Computed values

Calculations on YTh2HO5 in P3m1 with r²SCAN yield a shear modulus μ of 86 GPa and a Young's modulus of 221 GPa.
Calculations on HfPtSi in Pnma, #62 with GGA-PBE yield a magnetic moment of 0.00 μB per atom.